enargite-type Cu3PS4, -0.8% biaxial strain parallel to (001) | r²SCAN | lowest Γ-point phonon frequency excluding acoustic modes (imaginary reported as negative): 67.90 cm⁻¹ | mean clamped-ion dielectric constant: 8.668 | polarization-averaged long-wavelength refractive index: 2.944
gold boride AuB (space group #139) | r²SCAN | ρ_calc: 11.97 g/cm3 | ⟨d_NN⟩: 1.958 angstrom | lattice parameter along the a axis: 4.184 angstrom | lattice constant c: 6.588 angstrom | average distance from the Au site to its 4 nearest neighbors: 2.244 angstrom
Pb6S5Te (space group #12) | GGA-PBEsol | theoretical band gap: 0.22 eV
ScTiSi (space group P4/nmm) | PBEsol+DMFT | long-time d-shell moment in the paramagnet (maximum over sites): 0.264 μ_B | maximum short-time (τ = 0) d-shell moment: 1.657 μ_B | effective mass enhancement: 1.198
Ge3S5Se (space group Cm), +3% biaxial strain in the (001) plane | optB88-vdW | lowest Γ-point phonon frequency excluding acoustic modes (imaginary reported as negative): 64.90 cm⁻¹
tungsten gold tin carbide W4AuSnC2 (space group #187) | r2SCAN+SOC | electronic density of states near the Fermi level (within about 0.2 eV): 0.664 states/eV per atom
Mg2ScPd2 intermetallic (space group #12), -0.8% axial strain in the [001] direction | r²SCAN | electronic density of states near the Fermi level (within about 0.2 eV): 0.463 states/eV per atom | energy relative to the unstrained structure: 0.096 meV atom⁻¹ | uniaxial stress σ (positive in tension): -0.160 GPa
AuGa5Te8 (space group P-42m) | HSE06 | theoretical minimum vertical band gap: 0.961 eV
silver sodium yttrium chloride AgNa2YCl6 (space group #146), lattice fixed to that of KNa2YCl6 | GGA-PBEsol | static k value: 7.5
SrLa2SnO6 (space group R-3) | GGA-PBEsol | compression modulus: 94 GPa
sodium lithium cadmium oxide NaLiCd3O4 (space group #8) | HSE06 | theoretical minimum vertical band gap: 1.832 eV
MoAl5 (space group R-3c) | GGA-PBEsol | ρ(300 K): 20.5 uOhm cm
ordered Mg0.5Cd0.5Cl (space group #12) | HSE06 | lattice parameter along the a axis: 6.274 angstrom | b-axis length: 3.622 angstrom | lattice constant c: 10.87 angstrom | ρ_calc: 2.844 g/cm3 | ⟨d_NN⟩: 2.781 angstrom | average bond length from Cd to its 12 closest atoms: 4.052 angstrom
iron silver oxide Fe3Ag3O4 (space group #166) | r²SCAN (remark: not the ground state) | volume: 15.7 A^3/atom
Zn2SeTe (space group Pmn21) | LDA (remark: doubtful: it includes the strain energy of another functional's geometry) | formation energy per atom: -0.50 eV/atom
ordered Si0.5Ge0.5 (space group #115) | MACE-MPA-0 (machine-learned potential) | volume: 21.7 A^3/atom